Calculated properties

r2SCAN+U+rVV10 gives VPuCl6 (C2/m) a density of states at the Fermi level with spin-orbit coupling of 0.44 per eV per atom.